Calculated properties

With PET-OMat-S (machine-learned potential), we obtain for an ultrathin sheet of WMoTe2S2 an enthalpy of mixing from the two-dimensional end members WMoTe4 and WMoS4 of the same structure type of -84.85 meV per atom.